Task: estimate the r²SCAN+U result for TiVO4 (space group P2/c).
Answer: total magnetic moment per atom 0.2 μB/atom

Q: What does DFT-PBE give for Pt2USi2 (space group P4/nmm)?
A: The mass density is 12.94 g/cm³, the ΔE vs. competing phases is -83 meV/atom, the atomization energy per atom is 6.08 eV/atom and the density of states at the Fermi level is 0.92 per eV per atom.